Simulation summary

According to GGA-PBEsol, BaCuGaPd (11-20) (#160) (slab thickness = 6.6 Å) has a surface energy σ of 0.9 J/m^2.

According to r²SCAN, tin at the arsenic position (SnAs) (site 1 of 3) in As₅B₃Ga₃N (#3) (1/10 substitution) has an a-axis length of 5.002 Å, a b-axis lattice constant of 5.348 Å, a c of 7.667 Å, an avg. dopant–NN distance (4 neighbors) of 2.377 Å and a relative change in mean atomic volume of 2.130 %.

At the rVV10 level, Ge₂P₂Sr (#166) shows a mean atomic volume of 23 A^3/atom.

According to HSE, SScSe (0 0 1) (#12) (slab thickness = 20.2 Å) has a calculated band gap E_g of 1.4 eV.

At the HSE level, Ta3NbMo2 (P4/mmm) shows an electronic density of states near the Fermi level (within about 0.4 eV) of 0.835 states/eV per atom.

At the DFT-LDA level, BiMoN₃ (#15) shows a hole effective mass (harmonic mean over directions) of 0.441 m_0.

According to HSE, Mg substituting for In in InGa2AlAs4 (P-42m) (1 in 4) has a calculated largest gap near E_F of 1.316 eV and a calculated ε(lowest unoccupied) − ε(highest occupied) of 0.000 eV.

According to PET-MAD-S 1.6 (machine-learned potential), a neutral gold antisite on the copper site (AuCu) (next to 1 Cu, 1 In and 6 Sn) in Au₂Cu₃InSn₆ (#8) (36-atom host supercell, chemical potentials taken from the elemental phases) has an E_form of -0.3 eV.

At the HSE level, phosphorus at the nitrogen position (PN) (site 3 of 3) in CN₃Nb₂Ti₂ (#99) (1/12 substitution) (remark: doubtful: the cell isn't fully relaxed) shows an electronic density of states near the Fermi level (within about 0.4 eV) of 0.350 states/eV per atom.

According to rev-vdW-DF2, S₂Se₂SnV (#10) has a calculated band gap E_g of 0.0 eV.

At the AM05 level, CdMg₂S₅Zn₂ (1 0 0) (#119) (slab thickness = 7.8 Å) shows an electron affinity of 3.2 eV.

At the r²SCAN level, Ti3Pt2PdZn2Al (Amm2) shows an enthalpy of formation of -0.8 eV per atom.

According to r²SCAN, a neutral S interstitial in Y8GeSe3S3 (R-3m) (30-atom cell, from the pure elements) has an E_form of -4.7 eV.

According to DFT-LDA, AsTiZr (1 0 0) (#139) (slab thickness = 7.5 Å) has a calculated band gap E_g of 0.0 eV.

According to SevenNet-l3i5 (machine-learned potential), CS₃Sc₄ (#139) has a mean atomic volume of 17 A^3/atom.

At the LAK level, BrCl₅Cs₂Ni (#107) shows an optical transition energy (median) of 3.669 eV.

According to HSE, Pb₃Se₂Sn₂Te₃ (#12) has a calculated E_g (direct) of 0.520 eV.

According to r²SCAN, the (100) surface of ZrV2B2 (I4/mmm) (6.8 Å film) has an electronic density of states near the Fermi level (within about 0.2 eV) of 0.791 states/eV per atom.

At the v2-sregTM level, C₃Ta₃W (11-20) (#160) (slab thickness = 4.6 Å) shows an electronic density of states near the Fermi level (within about 0.2 eV) of 0.481 states/eV per atom.

At the HSE level, CLaSc (0 1 0) (#59) (slab thickness = 9.2 Å) (remark: doubtful: it includes the strain energy of another functional's geometry) shows a surface energy σ of 0.9 J/m^2.

According to DFT-LDA, Pd4Au5 (I4/mmm) (remark: doubtful: it includes the strain energy of another functional's geometry) has an enthalpy of formation of 0.0 eV per atom.

According to PET-OMAD-S (machine-learned potential), As₄HgIn₄Se (11-20) (#160) (slab thickness = 8.6 Å) has a surface energy σ of 0.4 J/m^2.

According to r2SCAN+rVV10, AuCuSeS3 (P21/m) has a mean atomic volume of 20 A^3/atom.

At the HISS level, Al₂CuRu₃ (11-20) (#164) (slab thickness = 6.3 Å) shows a calculated band gap E_g of 0.0 eV.